Calculated properties

gaseous SbH, name: antimony monohydride / binary-encounter-Bethe (BEB) theory on G0W0 levels//ωB97X-D3(BJ) (remark: not checked against measurements) / total ionisation cross section σ_ion for 10 eV electrons: 0.362 Å² / total ionisation cross section σ_ion for 12 eV electrons: 1.12 Å² / total ionisation cross section σ_ion for 15 eV electrons: 2.31 Å² / total ionisation cross section σ_ion for 20 eV electrons: 3.77 Å² / total ionisation cross section σ_ion for 30 eV electrons: 5.30 Å² / total ionisation cross section σ_ion for 50 eV electrons: 5.83 Å²
gaseous InMe2I, name: iododimethylindium / binary-encounter-Bethe (BEB) theory on G0W0 levels//ωB97X-D3(BJ) (remark: not checked against measurements) / total ionisation cross section σ_ion for 10 eV electrons: 0.363 Å² / total ionisation cross section σ_ion for 12 eV electrons: 1.87 Å² / total ionisation cross section σ_ion for 15 eV electrons: 4.20 Å² / total ionisation cross section σ_ion for 20 eV electrons: 8.08 Å² / total ionisation cross section σ_ion for 30 eV electrons: 12.9 Å² / total ionisation cross section σ_ion for 50 eV electrons: 16.3 Å²
gaseous AsH2(SH), name: (sulfanyl)arsine / binary-encounter-Bethe (BEB) theory on G0W0 levels//ωB97X-D3(BJ) (remark: not checked against measurements) / total ionisation cross section σ_ion for 10 eV electrons: 0.0351 Å² / total ionisation cross section σ_ion for 12 eV electrons: 0.762 Å² / total ionisation cross section σ_ion for 15 eV electrons: 2.24 Å² / total ionisation cross section σ_ion for 20 eV electrons: 4.64 Å² / total ionisation cross section σ_ion for 30 eV electrons: 7.60 Å² / total ionisation cross section σ_ion for 50 eV electrons: 9.34 Å²
gaseous In(OMe)2, name: dimethoxoindium / binary-encounter-Bethe (BEB) theory on G0W0 levels//ωB97X-D3(BJ) (remark: not checked against measurements) / total ionisation cross section σ_ion for 10 eV electrons: 0.169 Å² / total ionisation cross section σ_ion for 12 eV electrons: 0.927 Å² / total ionisation cross section σ_ion for 15 eV electrons: 2.26 Å² / total ionisation cross section σ_ion for 20 eV electrons: 5.19 Å² / total ionisation cross section σ_ion for 30 eV electrons: 9.44 Å² / total ionisation cross section σ_ion for 50 eV electrons: 13.4 Å²
gaseous SnCl3(NEt2), name: trichloro(diethylamido)tin / binary-encounter-Bethe (BEB) theory on G0W0 levels//ωB97X-D3(BJ) (remark: not checked against measurements) / total ionisation cross section σ_ion for 10 eV electrons: 0.113 Å² / total ionisation cross section σ_ion for 12 eV electrons: 0.473 Å² / total ionisation cross section σ_ion for 15 eV electrons: 3.47 Å² / total ionisation cross section σ_ion for 20 eV electrons: 9.92 Å² / total ionisation cross section σ_ion for 30 eV electrons: 19.0 Å² / total ionisation cross section σ_ion for 50 eV electrons: 26.1 Å²
gaseous Ti(SH)3, name: tris(sulfanyl)titanium / binary-encounter-Bethe (BEB) theory on Hartree-Fock orbitals with an ωB97M-V threshold (remark: not checked against measurements; its ionization threshold is unsure) / total ionisation cross section σ_ion for 10 eV electrons: 0.159 Å² / total ionisation cross section σ_ion for 12 eV electrons: 1.01 Å² / total ionisation cross section σ_ion for 15 eV electrons: 3.32 Å²
gaseous MgEt2, name: diethylmagnesium / binary-encounter-Bethe (BEB) theory on G0W0 levels//ωB97X-D3(BJ) (remark: not checked against measurements) / total ionisation cross section σ_ion for 10 eV electrons: 0.459 Å² / total ionisation cross section σ_ion for 12 eV electrons: 1.26 Å² / total ionisation cross section σ_ion for 15 eV electrons: 3.41 Å² / total ionisation cross section σ_ion for 20 eV electrons: 7.31 Å² / total ionisation cross section σ_ion for 30 eV electrons: 12.4 Å² / total ionisation cross section σ_ion for 50 eV electrons: 15.9 Å²
gaseous Co(SiH3)(CO), name: carbonyl(silyl)cobalt / binary-encounter-Bethe (BEB) theory on G0W0 levels//ωB97X-D3(BJ) (remark: not checked against measurements) / total ionisation cross section σ_ion for 10 eV electrons: 0.395 Å² / total ionisation cross section σ_ion for 12 eV electrons: 1.27 Å² / total ionisation cross section σ_ion for 15 eV electrons: 2.84 Å² / total ionisation cross section σ_ion for 20 eV electrons: 5.20 Å² / total ionisation cross section σ_ion for 30 eV electrons: 8.57 Å² / total ionisation cross section σ_ion for 50 eV electrons: 11.2 Å²
gaseous SiH2, name: silylene / binary-encounter-Bethe (BEB) theory on G0W0 levels//ωB97X-D3(BJ) (remark: not checked against measurements) / total ionisation cross section σ_ion for 10 eV electrons: 0.115 Å² / total ionisation cross section σ_ion for 12 eV electrons: 0.606 Å² / total ionisation cross section σ_ion for 15 eV electrons: 1.55 Å² / total ionisation cross section σ_ion for 20 eV electrons: 2.86 Å² / total ionisation cross section σ_ion for 30 eV electrons: 4.34 Å² / total ionisation cross section σ_ion for 50 eV electrons: 5.01 Å²
gaseous MoCl3(OEt), name: trichloro(ethoxo)molybdenum / binary-encounter-Bethe (BEB) theory on G0W0 levels//ωB97X-D3(BJ) (remark: not checked against measurements) / total ionisation cross section σ_ion for 10 eV electrons: 0.185 Å² / total ionisation cross section σ_ion for 12 eV electrons: 0.603 Å² / total ionisation cross section σ_ion for 15 eV electrons: 3.20 Å² / total ionisation cross section σ_ion for 20 eV electrons: 8.43 Å² / total ionisation cross section σ_ion for 30 eV electrons: 15.6 Å² / total ionisation cross section σ_ion for 50 eV electrons: 21.3 Å²
gaseous Y(vinyl)3, name: trivinylyttrium / binary-encounter-Bethe (BEB) theory on G0W0 levels//ωB97X-D3(BJ) (remark: not checked against measurements) / total ionisation cross section σ_ion for 10 eV electrons: 0.432 Å² / total ionisation cross section σ_ion for 12 eV electrons: 2.15 Å² / total ionisation cross section σ_ion for 15 eV electrons: 4.89 Å² / total ionisation cross section σ_ion for 20 eV electrons: 9.53 Å² / total ionisation cross section σ_ion for 30 eV electrons: 15.8 Å² / total ionisation cross section σ_ion for 50 eV electrons: 20.5 Å²
gaseous PH2(vinyl), name: vinylphosphine / binary-encounter-Bethe (BEB) theory on G0W0 levels//ωB97X-D3(BJ) (remark: not checked against measurements) / total ionisation cross section σ_ion for 10 eV electrons: 0.0144 Å² / total ionisation cross section σ_ion for 12 eV electrons: 0.580 Å² / total ionisation cross section σ_ion for 15 eV electrons: 1.80 Å² / total ionisation cross section σ_ion for 20 eV electrons: 4.09 Å² / total ionisation cross section σ_ion for 30 eV electrons: 7.27 Å² / total ionisation cross section σ_ion for 50 eV electrons: 9.51 Å²
gaseous AlMe2(SiMe3), name: dimethyl(trimethylsilyl)aluminium / binary-encounter-Bethe (BEB) theory on G0W0 levels//ωB97X-D3(BJ) (remark: not checked against measurements) / total ionisation cross section σ_ion for 10 eV electrons: 0.345 Å² / total ionisation cross section σ_ion for 12 eV electrons: 1.41 Å² / total ionisation cross section σ_ion for 15 eV electrons: 4.12 Å² / total ionisation cross section σ_ion for 20 eV electrons: 10.1 Å² / total ionisation cross section σ_ion for 30 eV electrons: 17.8 Å² / total ionisation cross section σ_ion for 50 eV electrons: 23.2 Å²
gaseous ReS2, name: rhenium disulfide / binary-encounter-Bethe (BEB) theory on G0W0 levels//ωB97X-D3(BJ) (remark: not checked against measurements) / total ionisation cross section σ_ion for 10 eV electrons: 0.201 Å² / total ionisation cross section σ_ion for 12 eV electrons: 1.27 Å² / total ionisation cross section σ_ion for 15 eV electrons: 3.78 Å² / total ionisation cross section σ_ion for 20 eV electrons: 7.10 Å² / total ionisation cross section σ_ion for 30 eV electrons: 11.1 Å² / total ionisation cross section σ_ion for 50 eV electrons: 13.5 Å²
gaseous HfH(vinyl)3, name: hydridotrivinylhafnium / binary-encounter-Bethe (BEB) theory on Hartree-Fock orbitals with an ωB97M-V threshold (remark: not checked against measurements) / total ionisation cross section σ_ion for 10 eV electrons: 0.0606 Å² / total ionisation cross section σ_ion for 12 eV electrons: 1.32 Å²
gaseous C(OH)2, name: dihydroxocarbon / binary-encounter-Bethe (BEB) theory on G0W0 levels//ωB97X-D3(BJ) (remark: not checked against measurements) / total ionisation cross section σ_ion for 10 eV electrons: 0.0133 Å² / total ionisation cross section σ_ion for 12 eV electrons: 0.228 Å² / total ionisation cross section σ_ion for 15 eV electrons: 0.617 Å² / total ionisation cross section σ_ion for 20 eV electrons: 1.59 Å² / total ionisation cross section σ_ion for 30 eV electrons: 3.32 Å² / total ionisation cross section σ_ion for 50 eV electrons: 5.04 Å²
gaseous C2H3, name: vinyl radical / binary-encounter-Bethe (BEB) theory on Hartree-Fock orbitals with an ωB97M-V threshold (remark: not checked against measurements) / total ionisation cross section σ_ion for 10 eV electrons: 0.0420 Å² / total ionisation cross section σ_ion for 12 eV electrons: 0.311 Å² / total ionisation cross section σ_ion for 15 eV electrons: 0.856 Å² / total ionisation cross section σ_ion for 20 eV electrons: 1.83 Å²
gaseous TiCl2(OH), name: dichloro(hydroxo)titanium / binary-encounter-Bethe (BEB) theory on Hartree-Fock orbitals with an ωB97M-V threshold (remark: not checked against measurements) / total ionisation cross section σ_ion for 10 eV electrons: 0.0540 Å² / total ionisation cross section σ_ion for 12 eV electrons: 0.163 Å² / total ionisation cross section σ_ion for 15 eV electrons: 1.27 Å² / total ionisation cross section σ_ion for 20 eV electrons: 3.94 Å² / total ionisation cross section σ_ion for 30 eV electrons: 7.44 Å²
gaseous CoMe2, name: dimethylcobalt / binary-encounter-Bethe (BEB) theory on G0W0 levels//ωB97X-D3(BJ) (remark: not checked against measurements) / total ionisation cross section σ_ion for 10 eV electrons: 0.141 Å² / total ionisation cross section σ_ion for 12 eV electrons: 0.587 Å² / total ionisation cross section σ_ion for 15 eV electrons: 1.72 Å² / total ionisation cross section σ_ion for 20 eV electrons: 3.84 Å² / total ionisation cross section σ_ion for 30 eV electrons: 6.84 Å² / total ionisation cross section σ_ion for 50 eV electrons: 9.40 Å²
gaseous YOCl, name: chlorooxoyttrium / binary-encounter-Bethe (BEB) theory on G0W0 levels//ωB97X-D3(BJ) (remark: not checked against measurements) / total ionisation cross section σ_ion for 10 eV electrons: 0.0828 Å² / total ionisation cross section σ_ion for 12 eV electrons: 1.02 Å² / total ionisation cross section σ_ion for 15 eV electrons: 2.96 Å² / total ionisation cross section σ_ion for 20 eV electrons: 5.43 Å² / total ionisation cross section σ_ion for 30 eV electrons: 8.30 Å² / total ionisation cross section σ_ion for 50 eV electrons: 10.6 Å²
gaseous GeCl2(NCMe), name: (acetonitrile)dichlorogermanium / binary-encounter-Bethe (BEB) theory on G0W0 levels//ωB97X-D3(BJ) (remark: not checked against measurements) / total ionisation cross section σ_ion for 10 eV electrons: 0.135 Å² / total ionisation cross section σ_ion for 12 eV electrons: 1.05 Å² / total ionisation cross section σ_ion for 15 eV electrons: 3.46 Å² / total ionisation cross section σ_ion for 20 eV electrons: 7.52 Å² / total ionisation cross section σ_ion for 30 eV electrons: 13.0 Å² / total ionisation cross section σ_ion for 50 eV electrons: 17.1 Å²